{"compound": "NaH4WNS4", "space_group": "I-4, No. 82", "method": "rVV10", "computed smallest direct gap [eV]": 1.698}
{"compound": "InGa5N5Sb", "space_group": "P3m1, No. 156", "method": "PET-OMat-S (machine-learned potential)", "remark": "without LO-TO splitting", "highest zone-center phonon frequency [cm⁻¹]": 692}
{"compound": "SnSi3O8", "space_group": "Pmmm", "method": "r2SCAN", "volume [Å³ per atom]": 8.9}
{"compound": "Ru4Al3Si", "space_group": "Pmmm, No. 47", "method": "r2SCAN", "density [g/cm³]": 8.208, "mean distance to the nearest neighbour [Å]": 2.525, "lattice constant a [Å]": 2.966, "lattice constant b [Å]": 4.190, "lattice constant c [Å]": 8.357, "mean distance from the Si site to its 8 nearest neighbours [Å]": 2.524}